{"formula": "Hf2Si2O5N2 with an amorphous structure", "case": "reaction Hf-O + HCl → Hf-Cl + H-O of one molecule with one Hf-O bond, at one 2.04 Å bond picked for a low transition state, with the attacked Hf bonded to 2 N and 3 O, and the leaving O to 3 Hf at angles of 100° and 143° to the bond, before the molecule comes", "xc": "r²SCAN+rVV10", "remark": "a learned potential made the glass", "Bader atomic charge Q of the attacked hafnium centre [e]": 2.50, "AIM charge on the departing oxygen atom [e]": -1.29}